First-principles data

Crystal & Space group & Functional & net spin moment [μB per atom] \\
\hline
Sr$_{6}$ThO$_{8}$ & Fm$\bar{3}$m & r2SCAN meta-GGA & 0.00 \\
CsBa$_{3}$I$_{6}$ & P2$_{1}$/m & r2SCAN+rVV10 & 0.00 \\
Zr5Pb2B8 & R-3m & r2SCAN meta-GGA & 0.00 \\
Mg$_{2}$IrH$_{5}$ & P4/nmm & HSEsol & 0.00 \\
TiAl12 & I4/m & r2SCAN meta-GGA & 0.00 \\
LuSb3Se6 & P2_1/c, monoclinic & r2SCAN+rVV10 & 0.00 \\
Cu$_{8}$OsSi$_{3}$Se$_{12}$ & P1 & r2SCANh & 0.00 \\
MoPt & Pmma & r2SCAN meta-GGA & 0.00 \\
MgTi$_{2}$B$_{6}$ & C2/m & GGA-PBEsol & 0.00 \\
LaReO$_{4}$(CO$_{3}$) & P2$_{1}$ & r2SCAN+rVV10 & 0.00 \\
Ba3Y2Si3O12 & Ia-3d & r2SCAN meta-GGA & 0.00 \\
Sr$_{5}$CdIr$_{4}$O$_{18}$ & C2 & r2SCAN meta-GGA & 0.00 \\
KBi7Cu7RuO8Se8 & Pm & r2SCAN meta-GGA & 0.00 \\
Rb$_{2}$TeO$_{4}$ (rubidium tellurate) & C2/m & HSE06 hybrid DFT & 0.00 \\
AlSiP & R3m & r2SCAN meta-GGA & 0.00 \\
TaPt2 & P-3m1 & r2SCAN meta-GGA & 0.00 \\